Computed values

intermetallic Sr$_5$Mg$_4$Zn (space group P4/mmm) by DFT-PBEsol -> density of electronic states g(E) within roughly 0.2 eV on either side of the Fermi level 0.817 states/eV per atom, Hill-averaged shear modulus G$_H$ 13.94 GPa, Young's modulus (Voigt–Reuss–Hill average) 34.42 GPa, elastic stiffness constant C$_{11}$ 33.96 GPa, elastic stiffness constant C$_{12}$ 14.38 GPa, elastic stiffness constant C$_{13}$ 16.85 GPa